With RPBE//rev-vdW-DF2, we obtain for ring-closed C(C(C)$_2$)CCC(CH$_3$)(O)CHCH adsorbed on ruthenium (10$\bar{1}$1) (remark: the same calculation in rev-vdW-DF2 missed its lab check) a formation energy (against CH4(g), H2O(g) and H2(g)) of 14.27 eV.